Calculated properties

1. Y4Ge3S12 in R3c: r²SCAN shifted to the HSE06 gap zero-frequency electronic refractive index 2.56, ε_inf 6.53, index of refraction at 589 nm 2.71, long-wavelength birefringence 0.012, refractive-index anisotropy at 589 nm 0.009, Abbe number Vd 13
2. Zn2AlCr3S8 in No. 166: r²SCAN shifted to the HSE06 gap zero-frequency electronic refractive index 2.68, ε_inf 7.18, index of refraction at 589 nm 2.91, long-wavelength birefringence 0.021, refractive-index anisotropy at 589 nm 0.012, energy at which direct absorption first reaches 1 per micrometre 2.78 eV
3. RbBe2ScCl8 in No. 148: r²SCAN+rVV10 shifted to the HSE06 gap zero-frequency electronic refractive index 1.77, ε_inf 3.12, index of refraction at 589 nm 1.80, long-wavelength birefringence 0.008, refractive-index anisotropy at 589 nm 0.010, Abbe number Vd 34
4. C8H14O12Zn in No. 2: r²SCAN+rVV10 shifted to the HSE06 gap zero-frequency electronic refractive index 1.65, ε_inf 2.74, index of refraction at 589 nm 1.68, long-wavelength birefringence 0.373, refractive-index anisotropy at 589 nm 0.411, Abbe number Vd 33
5. Rb2Pb3Br8 in No. 12: r²SCAN shifted to the HSE06 gap + SOC zero-frequency electronic refractive index 1.95, ε_inf 3.81, index of refraction at 589 nm 2.05, long-wavelength birefringence 0.024, refractive-index anisotropy at 589 nm 0.033, Abbe number Vd 13
6. YMnCrO6 in P-31c: r²SCAN+U shifted to the HSE06 gap zero-frequency electronic refractive index 2.59, ε_inf 6.69, index of refraction at 589 nm 3.26, long-wavelength birefringence 0.147, refractive-index anisotropy at 589 nm 0.005, energy at which direct absorption first reaches 1 per micrometre 1.90 eV
7. PbSbO2At in No. 63: r²SCAN shifted to the HSE06 gap + SOC zero-frequency electronic refractive index 2.74, ε_inf 7.52, index of refraction at 589 nm 3.18, long-wavelength birefringence 0.219, refractive-index anisotropy at 589 nm 0.366, energy at which direct absorption first reaches 1 per micrometre 1.87 eV
8. Rb2KDyF6 in No. 14: r²SCAN shifted to the HSE06 gap zero-frequency electronic refractive index 1.42, ε_inf 2.01, index of refraction at 589 nm 1.42, long-wavelength birefringence 0.002, refractive-index anisotropy at 589 nm 0.002, Abbe number Vd 98
9. rubidium niobate (RbNbO3) in No. 2: r²SCAN shifted to the HSE06 gap zero-frequency electronic refractive index 1.86, ε_inf 3.47, index of refraction at 589 nm 1.90, long-wavelength birefringence 0.051, refractive-index anisotropy at 589 nm 0.054, Abbe number Vd 33
10. SrHfS3 in C2/m: r²SCAN shifted to the HSE06 gap zero-frequency electronic refractive index 2.46, ε_inf 6.07, index of refraction at 589 nm 2.68, long-wavelength birefringence 0.205, refractive-index anisotropy at 589 nm 0.352, energy at which direct absorption first reaches 1 per micrometre 2.46 eV
11. Fr2Li2GeO4 in No. 2: r²SCAN shifted to the HSE06 gap zero-frequency electronic refractive index 1.76, ε_inf 3.12, index of refraction at 589 nm 1.79, long-wavelength birefringence 0.018, refractive-index anisotropy at 589 nm 0.020, Abbe number Vd 43
12. NaPtAlO4 in No. 74: r²SCAN shifted to the HSE06 gap zero-frequency electronic refractive index 2.09, ε_inf 4.35, index of refraction at 589 nm 2.15, long-wavelength birefringence 0.275, refractive-index anisotropy at 589 nm 0.313, Abbe number Vd 22
13. BiFeO(AsO4) in No. 2: r²SCAN+U shifted to the HSE06 gap zero-frequency electronic refractive index 2.05, ε_inf 4.22, index of refraction at 589 nm 2.12, long-wavelength birefringence 0.059, refractive-index anisotropy at 589 nm 0.064, energy at which direct absorption first reaches 1 per micrometre 3.38 eV
14. ZnFeAs2O7 in No. 14: r²SCAN+U shifted to the HSE06 gap zero-frequency electronic refractive index 1.84, ε_inf 3.40, index of refraction at 589 nm 1.88, long-wavelength birefringence 0.045, refractive-index anisotropy at 589 nm 0.047, energy at which direct absorption first reaches 1 per micrometre 3.95 eV
15. C17H16O4 in P1: r²SCAN+rVV10 shifted to the HSE06 gap zero-frequency electronic refractive index 1.76, ε_inf 3.10, index of refraction at 589 nm 1.81, long-wavelength birefringence 0.184, refractive-index anisotropy at 589 nm 0.200, Abbe number Vd 22
16. Na2LiPdF6 in P21/c: r²SCAN shifted to the HSE06 gap zero-frequency electronic refractive index 1.58, ε_inf 2.51, index of refraction at 589 nm 1.62, long-wavelength birefringence 0.043, refractive-index anisotropy at 589 nm 0.046, Abbe number Vd 19
17. Na3LaPu2S6 in No. 12: r²SCAN shifted to the HSE06 gap zero-frequency electronic refractive index 2.19, ε_inf 4.80, index of refraction at 589 nm 2.31, long-wavelength birefringence 0.208, refractive-index anisotropy at 589 nm 0.284, energy at which direct absorption first reaches 1 per micrometre 2.66 eV
18. Bi2TeSeCl2 in No. 156: r²SCAN shifted to the HSE06 gap + SOC zero-frequency electronic refractive index 3.13, ε_inf 9.82, index of refraction at 589 nm 3.51, long-wavelength birefringence 0.526, refractive-index anisotropy at 589 nm 0.617, energy at which direct absorption first reaches 1 per micrometre 0.84 eV
19. orthorhombic yttrium tungstate: r²SCAN shifted to the HSE06 gap zero-frequency electronic refractive index 1.69, ε_inf 2.87, index of refraction at 589 nm 1.72, long-wavelength birefringence 0.005, refractive-index anisotropy at 589 nm 0.006, Abbe number Vd 37
20. C4H5ErN2O7S in No. 14: r²SCAN+rVV10 shifted to the HSE06 gap zero-frequency electronic refractive index 1.72, ε_inf 2.95, index of refraction at 589 nm 1.75, long-wavelength birefringence 0.193, refractive-index anisotropy at 589 nm 0.216, Abbe number Vd 37
21. CaMo2O4 in No. 59: r²SCAN+U shifted to the HSE06 gap zero-frequency electronic refractive index 2.23, ε_inf 4.98, index of refraction at 589 nm 2.35, long-wavelength birefringence 0.174, refractive-index anisotropy at 589 nm 0.237, Abbe number Vd 12
22. CaYPS in R3m: r²SCAN shifted to the HSE06 gap zero-frequency electronic refractive index 2.73, ε_inf 7.47, index of refraction at 589 nm 3.35, long-wavelength birefringence 0.113, refractive-index anisotropy at 589 nm 0.373, energy at which direct absorption first reaches 1 per micrometre 1.98 eV
23. Cs2Mg2Te2Se in No. 12: r²SCAN+rVV10 shifted to the HSE06 gap zero-frequency electronic refractive index 2.11, ε_inf 4.46, index of refraction at 589 nm 2.22, long-wavelength birefringence 0.046, refractive-index anisotropy at 589 nm 0.059, Abbe number Vd 14
24. HgP2H4 in No. 9: r²SCAN shifted to the HSE06 gap zero-frequency electronic refractive index 2.06, ε_inf 4.26, index of refraction at 589 nm 2.19, long-wavelength birefringence 0.203, refractive-index anisotropy at 589 nm 0.270, Abbe number Vd 11
25. SmTbO2Br2 in P4mm: r²SCAN+rVV10 shifted to the HSE06 gap zero-frequency electronic refractive index 2.01, ε_inf 4.05, index of refraction at 589 nm 2.05, long-wavelength birefringence 0.086, refractive-index anisotropy at 589 nm 0.092, Abbe number Vd 37
26. Gd2VO4(AsO4) in No. 119: r²SCAN shifted to the HSE06 gap zero-frequency electronic refractive index 1.93, ε_inf 3.74, index of refraction at 589 nm 1.97, long-wavelength birefringence 0.129, refractive-index anisotropy at 589 nm 0.138, Abbe number Vd 35
27. K2PtTeS in Imm2: r²SCAN+rVV10 shifted to the HSE06 gap zero-frequency electronic refractive index 2.43, ε_inf 5.89, index of refraction at 589 nm 2.68, long-wavelength birefringence 0.727, refractive-index anisotropy at 589 nm 1.027, energy at which direct absorption first reaches 1 per micrometre 2.66 eV
28. Li2YPO in No. 123: r²SCAN shifted to the HSE06 gap zero-frequency electronic refractive index 3.52, ε_inf 12.4, index of refraction at 589 nm 2.63, long-wavelength birefringence 1.540, refractive-index anisotropy at 589 nm 0.076, energy at which direct absorption first reaches 1 per micrometre 0.57 eV
29. CsCuTe in No. 12: r²SCAN+rVV10 shifted to the HSE06 gap zero-frequency electronic refractive index 2.36, ε_inf 5.58, index of refraction at 589 nm 2.62, long-wavelength birefringence 0.410, refractive-index anisotropy at 589 nm 0.636, energy at which direct absorption first reaches 1 per micrometre 2.24 eV
30. CmPN2 in No. 15: r²SCAN shifted to the HSE06 gap zero-frequency electronic refractive index 2.52, ε_inf 6.34, index of refraction at 589 nm 2.72, long-wavelength birefringence 0.414, refractive-index anisotropy at 589 nm 0.539, energy at which direct absorption first reaches 1 per micrometre 2.64 eV
31. AgRhMo2O8 in P-3m1: r²SCAN shifted to the HSE06 gap zero-frequency electronic refractive index 2.21, ε_inf 4.89, index of refraction at 589 nm 2.31, long-wavelength birefringence 0.090, refractive-index anisotropy at 589 nm 0.145, Abbe number Vd 14
32. Na2PbNpO6 in P21/c: r²SCAN shifted to the HSE06 gap zero-frequency electronic refractive index 2.15, ε_inf 4.64, index of refraction at 589 nm 2.25, long-wavelength birefringence 0.006, refractive-index anisotropy at 589 nm 0.004, Abbe number Vd 16